First-principles data

With PBE+D3(BJ), we obtain for InGaN2 (indium gallium nitride) (Cm, No. 8) an electron effective mass of 0.06 electron masses.

Calculations on KCO2 (C2/m, No. 12) with r2SCAN (remark: doubtful) yield an electron effective mass of 3.92 electron masses.

Calculations on K2Hg3Ge2Te8 (C2, No. 5) with PBE yield an electron effective mass of 0.50 electron masses.

Calculations on InGaAlN3 (indium gallium aluminum nitride) (P3m1, No. 156) with r2SCAN yield an electron effective mass of 0.16 electron masses.